| formula | system | method | remark | result |
|---|---|---|---|---|
| Si(100)-(2×1), with one H on each dimer atom | reaction Si-H* + AlCl3 → Si-AlCl2* + HCl (ligand exchange on a hydrogen-ended surface), 1.18 nm² cell | r²SCAN+rVV10 | not checked against measurements | barrier height referenced to the adsorbed state 1.49 eV; E_TS − E(separated reactants) 0.77 eV; backward barrier from the adsorbed products 0.36 eV; max(E_j − E_i) over all states i and later states j of the reaction path, including the desorbed state 1.71 eV |
| otherwise clean AlN(112̄0) surface | reaction H* + H* → H2(g) (recombinative desorption) at two bonded surface atoms (Al-H and N-H), 1.07 nm² cell | RPBE//r²SCAN+rVV10 | r2SCAN+rVV10 missed its lab check on barriers | reaction barrier 1.47 eV; backward barrier from the adsorbed products 0.87 eV |
| hydroxylated ZrO₂(1̄11) in the monoclinic phase, with 4.5 bridging OH/nm² | reaction O-H* + HfCp(OMe)3 → O-Hf(C5H5)(OMe)2* + MeOH (HfCp(OMe)3 = (cyclopentadienyl)trimethoxohafnium), 1.33 nm² cell | ωB97M-V//r²SCAN+rVV10 | r2SCAN+rVV10 missed its lab check on barriers; a lower path may exist; includes a rearrangement of the surface | surface reaction barrier starting from the adsorbed state 1.21 eV |
| amorphous SiO2 with 4.1 Si-CH3 per nm² | etch step (*O)2Si(CH3)2 + HF(g) + NH3(g) → (*O)2SiF(CH3) + CH4(g) + NH3(g) (HF replacing CH3, with NH3 as the proton's relay), at the Si that starts bonded to O at 1.64, O at 1.65, C at 1.84 and C at 1.85 Å, whose 1.84 Å bond breaks, 1.45 nm² cell | r²SCAN+rVV10 | this method missed its lab check on barriers; a higher saddle may lie on the way; may include the release of crowding strain; one patch of a glass that a learned potential made; one site of one small amorphous model | E_act (adsorbed reactants → TS) 1.41 eV; energy of the transition state with respect to the infinitely separated reactants 0.27 eV; backward barrier from the surface-bound products 2.69 eV |
| fluorinated wurtzite ZnO(10-10), with 11.9 F per nm² | ligand transfer F* + SiCl3(CH3) → Cl* + SiFCl2(CH3), which hands Cl to a top Zn atom (originally bonded to 4 F and 1 O), 1.34 nm² cell | ωB97M-V//r²SCAN+rVV10 | r2SCAN+rVV10 missed its lab check on barriers; the surface is metastable, as it has a lower form | E(TS) − E(adsorbed state) 0.58 eV; E_TS − E_separated reactants -0.02 eV; backward barrier from the adsorbed product state 1.01 eV; largest cumulative energy rise from any state to a later one on the reaction and desorption pathway 0.58 eV |
| β-Si3N4(0001) with 6.0 NH2 and 6.0 NH per nm² | etch step (*N)2SiF2 + H(g) → (*N)SiF2• + *NH (H• breaking the Si-N back bond, from the N side; once the site has reacted with 1 HF; the site also has a dative bond to *NH2), 1.50 nm² cell | HSE06-D3(BJ)//r²SCAN+rVV10 | this method missed its lab check on barriers; semilocal DFT tends to lower or remove radicals' barriers | E(TS) − E(adsorbed state) 0.54 eV; E_TS − E_separated reactants 0.60 eV; E_a,overall (largest rise from any state to a later one) 0.60 eV |
| amorphous HfO₂ with 6.7 OH per 100 Å² of surface | reaction Hf(MeCp)2Me2 → Hf(MeCp)2Me* + Me* (Hf(MeCp)2Me2 = dimethylbis(methylcyclopentadienyl)hafnium), 1.19 nm² cell | optB88-vdW//r²SCAN+rVV10 | r2SCAN+rVV10 missed its lab check on barriers; a lower path may exist; crowded by its periodic images; one patch of a glass that a learned potential made; other bonds change too | surface reaction barrier starting from the adsorbed state 1.58 eV |
| bare (110) face of NiAl | reaction Mo(CO)6 → Mo(CO)5* + CO*, 0.92 nm² cell | optB88-vdW//r²SCAN+rVV10 | r2SCAN+rVV10 missed its lab check on barriers | surface reaction barrier starting from the adsorbed state 0.02 eV; energy of the transition state with respect to the separated reactants -0.37 eV |